Simulation summary

With DFT (r2SCAN), we obtain for Al1 As2 Ga2 In1 P2 (Cm, #8) a volume of 22.8 Å³ per atom.